amorphous indium zinc oxide with an atomic In:Zn ratio of 5:1, O atom (neighbours Zn at 1.97 Å (which has 4 O), In at 2.07 Å (6 O), In at 2.14 Å (5 O); 2.97 Å from the defect) at interstitial H (charge -1; as H on metal; nearest metals In at 1.8 Å, In at 1.9 Å, In at 3.0 Å, In at 3.5 Å and Zn at 3.6 Å); r2SCAN (remark: such values missed their lab check; a learned potential made the glass; usually not the lowest form at this charge); ¹⁷O QCC (C_Q) 2.85 MHz; electric field gradient asymmetry parameter 0.15
amorphous indium gallium zinc oxide with an atomic ratio of In:Ga:Zn = 3:2:1, O atom (bonded to 3 In and 1 Ga; 3.40 Å from the defect) at interstitial H (charge -1; as a hydroxyl; nearest metals Ga at 2.5 Å, Ga at 2.6 Å, Ga at 2.6 Å, In at 2.8 Å and In at 2.8 Å); r2SCAN (remark: not checked against measurements; a learned potential made the glass; it may ionize in a larger cell; metals trap two of the electrons, and in HSE06 such forms are almost never as stable as charge +1; includes a lasting rearrangement of the glass; without the cell's charged background, about 0.2 eV higher per unit of positive charge; with the core hole its sign may differ); initial-state ΔBE(O 1s) vs. the O mean in the defect-free film 0.23 eV; initial-state contribution to the O 1s binding energy shift, referenced to the same atom with no defect present 0.33 eV
4H-SiC [P63mc], P on Si's site next to a vacancy of Si, on the hexagonal site of Si and the quasi-cubic site of Si, net spin 3 μB at charge 0 and 2 μB at charge -1, in a metastable form at charge 0; HISS (remark: such values missed their lab check); photoluminescence linewidth at 0 K for recombination of a conduction-band electron with the defect in charge state 0 0.32 eV; photoluminescence linewidth at 0 K for recombination of a valence-band hole with the defect in charge state -1 0.41 eV
decomposition of AlH(CH3)2* to Al(CH3)2* + H* over Al/Ni-terminated NiAl(110) in the presence of preadsorbed atomic chlorine (7.5 atoms/nm²), surface cell area 0.94 nm²; rev-vdW-DF2 (remark: this method missed its lab check on clean surfaces' barriers; the saddle has no imaginary mode on a rigid slab; the saddle is mainly another motion than the bond's breaking); apparent activation energy relative to the gas-phase reactant -1.53 eV; transition-state energy relative to that on the clean surface, both referenced to the gas phase 0.19 eV
(101)-oriented α-cristobalite SiO2 with a single-silanol surface concentration of 4.9 × 10¹⁴ cm⁻², C atom (in C8H20HfN2; bonded to 3 H and C; one of 4 alike) of the adsorbed product of the step O-Hf(NEt2)3* + H → O-Hf(NEt2)2* + HNEt2 (earlier: Hf(NEt2)4 binds at O-H and loses NEt2 as HNEt2), coverage = 0.61/nm2; r²SCAN+rVV10 (remark: the product may have lower forms); bond distance R(C–H) 1.09 Å; C–C bond length 1.53 Å; vertical distance above the highest heavy atom of the adsorbate-free surface 4.9 Å
amorphous Ga-Zn oxide (Ga:Zn = 5:1), O atom (bonded to 3 Ga and 1 Zn; 3.88 Å from the defect) at an O vacancy (charge +2; the missing O was bonded to 2 Ga and 2 Zn; nearest metals Ga at 2.2 Å, Ga at 2.4 Å, Zn at 2.5 Å, Zn at 2.8 Å and Ga at 3.4 Å); HSE06 on r²SCAN geometries (remark: such values missed their lab check; a learned potential made the glass); ¹⁷O QCC (C_Q) 4.37 MHz
Sn adatom on Mo(211); RPBE (remark: the same calculation in r2SCAN+rVV10 missed its lab check on metal adatoms); adatom binding energy relative to the free atom (negative = bound) -4.377 eV
Si-Si bond cleavage in Si(SiH3)(OH)2-SiH3 (a cluster model of silicon) by F⁻ in aqueous solution, with 6 extra explicit water molecules and 1 M etchant, via an associative route; ωB97M-V/SMD//B3LYP-D4 (remark: this method missed its lab check); electronic energy ΔE of the product complex referenced to the free reactants -145.4 kJ mol⁻¹
gaseous BF3(thf), name: trifluoro(tetrahydrofuran)boron; binary-encounter-Bethe (BEB) theory on G0W0 levels//ωB97X-D3(BJ) (remark: not checked against measurements); k_ion (Maxwellian electrons, kBT = 2 eV) 8.7e-17 m³/s; k_ion (Maxwellian electrons, kBT = 3 eV) 1.2e-15 m³/s; k_ion (Maxwellian electrons, kBT = 5 eV) 1.2e-14 m³/s; k_ion (Maxwellian electrons, kBT = 10 eV) 8.1e-14 m³/s
monoclinic zirconia, Si_Zr-Sr_Zr, charge -2, atom: Sr with 7 O at 2.26 to 2.53 Å, part of the defect; r²SCAN ΔSCF (remark: such values missed their lab check, which had only other elements); Sr 3d core-level shift with respect to Sr_Zr in the -2 charge state 0.43 eV; initial-state Sr 3d binding-energy shift with respect to the Sr_Zr defect with charge -2 0.38 eV; final-state screening term in ΔEB(Sr 3d) relative to Sr_Zr(q = -2) 0.05 eV
a-GeS2, reaction Ge-S + HBr → Ge-Br + H-S of one molecule with one Ge-S bond, via the lowest-energy TS located among the bonds studied; r²SCAN+rVV10 (remark: barely checked against measurements; a learned potential made the glass; probably about 0.2 eV too low, to judge by coupled cluster on molecules; the molecule may have easier ways to react); activation energy relative to the molecule's lowest-energy state next to the bond 0.03 eV
amorphous indium gallium zinc oxide with an atomic ratio of In:Ga:Zn = 1:2:1, O atom (bonded to 2 Ga and 1 Zn; 2.80 Å from the defect) at an O vacancy with one H 3.9 Å away (charge -1; as H on metal; the missing O was bonded to 2 Ga and 1 Zn; the metals nearest to the vacant site are Ga at 1.3 Å, Ga at 2.1 Å, In at 2.1 Å, Ga at 3.3 Å and Ga at 3.4 Å); LAK on r²SCAN geometries (remark: such values missed their lab check; a learned potential made the glass; metals trap two of the electrons, and in HSE06 such forms are almost never as stable as charge +1); ¹⁷O QCC (C_Q) 5.35 MHz
Sn_i in amorphous HfO2, net charge +2, mean of the cells; r²SCAN+rVV10 on r²SCAN geometries (remark: not checked against measurements; a learned potential made the glass; a lower path may be missing; the glass settles at the lowest site, which raises the barrier); Em for migration 10 Å away from the lowest-energy site 4.14 eV
wurtzite ZnO [P63mc], Sb on Zn's site, net spin 1 μB at charge +2 and 0 μB at charge +1; DD-r²SCAN (remark: one charge is never the lowest (negative U)); total mass-weighted distortion ΔQ (+2/+1) 2.97 amu^½ Å; maximum atomic displacement between charge states +2 and +1 0.21 Å
Hf interstitial in hydrogenated amorphous silicon nitride (a-SiN:H, 20 at.% H), charge state q = 0, lowest-energy site per supercell, averaged over supercells; r²SCAN+rVV10 on r²SCAN geometries (remark: not checked against measurements; the glass is a bond-switching model; the glass settled further in some cells); E_sol (ref. bulk Hf) -1.06 eV; solution energy with a gas-phase Hf atom as reference -7.74 eV
OH/Ir(100), surface cell area 1.19 nm²; RPBE//rev-vdW-DF2 (remark: at best metastable in rev-vdW-DF2); mean formation energy per adsorbate at 15.1 per nm², against H2O(g) and H2(g) 0.59 eV
GaN (gallium nitride), Mn_Ga-Sn_Ga, charge 0, spin 5/2, about C1 symmetry, nucleus: Sn with 4 N at 2.00 to 2.05 Å, part of the defect, 3.24 Å from the atom with the most spin; PBEsol on HSE06 geometries (remark: the isotropic part lacks core polarization); Fermi contact term of the ¹¹⁹Sn hyperfine interaction -39.8 MHz; anisotropic ¹¹⁹Sn hyperfine coupling constant b (A∥ = a + 2b) -1.28 MHz
the gas-phase protolysis RhHF5 + H2 → RhH2F4 + HF; ωB97X-D3(BJ) (remark: a species has a lower, rearranged form; a species is a high-lying quartet, not what would really form); ΔSr(T = 298 K, P = 1 bar) 30.9 J/(mol K); ΔZPVE from reactants to products -3.4 kJ mol⁻¹
reaction N2H4* + F* → NH2NH* + HF* on Rh(111) precovered with 9.9 F per nm², surface cell area 1.01 nm²; RPBE//rev-vdW-DF2; transition-state energy relative to the separately adsorbed reactants 0.55 eV
solid Ru(C11H17)(C7H5F6) (C11H17 has SMILES CCc1c(C)c(C)[c-](C)c1C, C7H5F6 has SMILES C=C(C=C([CH2-])C(F)(F)F)C(F)(F)F), molecular crystal, space group P21, 2 formula units per primitive cell; r²SCAN+rVV10//rev-vdW-DF2 (remark: the same calculation in rev-vdW-DF2 missed its lab check on differences between like compounds; melting and decomposition are ignored); log10 vapour pressure (Pa) at 25 °C -5.1; log10 vapour pressure (Pa) at 75 °C -2.1; log10 vapour pressure (Pa) at 125 °C 0.1; log10 vapour pressure (Pa) at 175 °C 1.9; sublimation temperature T_sub at a vapour pressure of 1 mmHg 457 K
a single Nb adatom on bare C54-TiSi2(001), including any reaction with the surface; RPBE (remark: the same calculation in r2SCAN+rVV10 missed its lab check; may include a change of the surface itself; it reacts with the surface, and a lower structure may well be missing; the thin slab distorts; the surface is metastable, as it has a lower form); E_bind vs. free atom (> 0 if bound) 7.85 eV
alpha-Al2O3 [R-3c], Ca on Al's site next to Zr on Al's site, charge +1, spin 1/2, about C1 symmetry, nucleus: Al with 6 O at 1.80 to 2.01 Å, 1.97 Å from the atom with the most spin; HSE06 (remark: the isotropic part lacks core polarization); ²⁷Al principal hyperfine constant Aii (smallest in magnitude) -14.6 MHz; intermediate-magnitude principal value of the ²⁷Al hyperfine tensor -15.7 MHz; ²⁷Al principal hyperfine constant Aii (largest in magnitude) -16.8 MHz
the first transition state in the aqueous cleavage of the Si-O bond of Si(OH)3-OSn(OH)3 (a cluster model of a silicate of Sn) by HF, 3 further explicit waters, etchant at 1 mol/L, associative path; at this point: Si-F forms; B3LYP-D4/C-PCM; modulus of the imaginary frequency ωi 154 cm-1
amorphous indium gallium zinc oxide with an atomic ratio of In:Ga:Zn = 2:3:1, O atom (bonded to 3 Ga; to 1 In and 3 Ga without the defect; 3.11 Å from the defect) at an O vacancy holding one H (charge -1; as H on metal; the missing O was bonded to 2 In, 1 Ga and 1 Zn; nearest metals In at 1.7 Å, Zn at 2.2 Å, Ga at 2.3 Å, In at 3.1 Å and Ga at 3.4 Å); LAK on r²SCAN geometries (remark: such values missed their lab check; a learned potential made the glass; it may ionize in a larger cell; metals trap two of the electrons, and in HSE06 such forms are almost never as stable as charge +1); ¹⁷O QCC (C_Q) 3.95 MHz